DFT results

r2SCAN+rVV10 predicts that CsAlP2Se2S5 [C2] has a conduction-band effective mass at 6° from [101] of 0.33 m0, a conduction-band effective mass at 20° from [10−1] of 3.7 m0 and an electron m* (∥ b) of 4.3 m0.

r2SCAN+U predicts that Li4CuNi3O8 (lithium copper nickel oxide) [C2/m] has an electron m* (∥ b) of 2.9 m0, an electron effective mass along a direction 4° from [001] of 3.2 m0 and a CB effective mass me* at 4° from the a* direction of 8.7 m0.

r2SCAN+rVV10 predicts that C18H18CoN4O6 [P-1] has an effective electron mass m*e (∥ [110]) of 1.9 m0, a conduction-band effective mass at 13° from [1−10] of 9.9 m0 and an effective electron mass at 6° to the ab-plane normal of 19 m0.

r2SCAN+U+rVV10 predicts that CdMnBr4 (cadmium manganese bromide) [P2/m] has a c-axis electron effective mass of 0.32 m0, an electron m* (∥ b) of 0.35 m0 and an electron effective mass along [100] of 0.52 m0.

r2SCAN+rVV10 gives C4H6N4 [C2/c] a conduction-band effective mass at 14° from [10−1] of 1.9 m0, a conduction-band effective mass at 4° from [101] of 5.0 m0 and an electron m* (∥ b) of 7.1 m0.

r2SCAN+rVV10 gives CsScUS5 (cesium scandium uranium sulfide) [Cmcm] an electron effective mass along [100] of 6.3 m0 and a c-axis electron effective mass of 17 m0.

r2SCAN meta-GGA gives Cs2MnH6 (cesium manganese hydride) [P63mc] an electron mass m* in the basal (ab) plane of 8.6 m0 and a c-axis electron effective mass of 26 m0.

r2SCAN+rVV10 gives Rb2BaPaS4 (rubidium barium protactinium sulfide) [P2/m] a conduction-band effective mass at 4° from [101] of 2.2 m0, an electron m* (∥ b) of 3.5 m0 and a conduction-band effective mass at 2° from [10−1] of 6.4 m0.

r2SCAN meta-GGA predicts that LiPm2IrO6 (lithium promethium iridium oxide) [P21/c] has an effective electron mass at 13° to the ab-plane normal of 2.6 m0, a me* at 13° from a of 6.6 m0 and an electron m* (∥ b) of 15 m0.

r2SCAN+U gives Na2TlMnO4 (sodium thallium manganese oxide) [P2/m] an electron m* (∥ b) of 1.1 m0, an electron effective mass along a direction 4° from [001] of 1.4 m0 and a CB effective mass me* at 4° from the a* direction of 5.7 m0.

r2SCAN meta-GGA predicts that RbNbO3 (rubidium niobium oxide) [P4mm] has an electron mass m* in the basal (ab) plane of 0.36 m0.

r2SCAN meta-GGA gives RbRhF6 (rubidium rhodium fluoride) [R-3] an electron mass m* in the basal (ab) plane of 35 m0 and a c-axis electron effective mass of 46 m0.